rev-vdW-DF2//r2SCAN+rVV10 predicts that bis(ethylcyclopentadienyl)ruthenium adsorbed on a full inhibitor layer of acetylacetone (enol) (bound by Hacac + OH* → C5H7O2* + H2O; 2.0 per nm²) on amorphous TiO2 with 4.1×10¹⁴ OH/cm² (cell footprint 1.46 nm²) (remark: not checked against measurements; includes a rearrangement of the surface; one patch of a glass that a learned potential made) has a molecular adsorption energy (negative if bound) of -0.96 eV.

ωB97M-V//ωB97X-D3(BJ) gives the fragmentation of gaseous RuF3Cl⁺ to RuF2Cl⁺ and a neutral F atom (remark: not checked against measurements; a ground state's spin is unsure) a dissociation energy at 0 K of 2.60 eV.

r2SCAN meta-GGA predicts that an In atom (bonded to 6 O at 2.08 to 2.37 Å) in amorphous In2O3 (quenched structure 2, no defects) (remark: such values missed their lab check, which had only other elements; a learned potential made the glass) has a quadrupole coupling C_Q of ¹¹⁵In of -231 MHz and a field-gradient asymmetry η of 0.81.

PBE0-D3(BJ)//ωB97X-D3(BJ) predicts that gaseous RuMeCl3 (name: trichloro(methyl)ruthenium) (remark: not checked against measurements; a ground state's spin is unsure) has a vertical ionization energy of 9.04 eV, an adiabatic ionization energy of 8.93 eV, a vertical electron affinity of 2.48 eV, an adiabatic electron affinity of 3.16 eV and an anion vertical detachment energy of 3.31 eV.

ωB97M-V//ωB97X-D3(BJ) predicts that gaseous Ir(cod)⁺ (cation of: (1,5-cyclooctadiene)iridium) has a ground-state spin multiplicity of 1.

r2SCAN-D4//ωB97X-D3(BJ) gives the gas-phase dissociative electron attachment e⁻ + FeCp(OH) → FeCp + OH⁻ (remark: not checked against measurements; a ground state's spin is unsure) a thermochemical threshold energy at 0 K of 2.83 eV.

transition-state theory on optB88-vdW//r2SCAN+rVV10 gives tricarbonyl(cycloheptatriene)molybdenum adsorbed on amorphous Al2O3 with 7.2×10¹⁴ OH/cm² (cell footprint 1.11 nm²) (remark: not checked against measurements; one patch of a glass that a learned potential made; the slab has a lower form) a Arrhenius activation energy of molecular desorption (250 °C) of 1.15 eV, a log10 of the rate constant of molecular desorption in s⁻¹ (150 °C) of 5.1, a log10 of the rate constant of molecular desorption in s⁻¹ (250 °C) of 7.8, a log10 of the rate constant of molecular desorption in s⁻¹ (350 °C) of 9.6 and a log10 of the rate constant of molecular desorption in s⁻¹ (450 °C) of 10.8.

r2SCAN+rVV10 predicts that the reaction Hf(MeCp)2Me(OMe) → Hf(MeCp)2(OMe)* + Me* (Hf(MeCp)2Me(OMe) = methoxo(methyl)bis(methylcyclopentadienyl)hafnium) on clean Mo(110) (cell footprint 1.12 nm²) has a Bader charge of the reacting Hf atom at the transition state of 2.07 e and a Bader charge of the reacting C atom at the transition state of -0.64 e.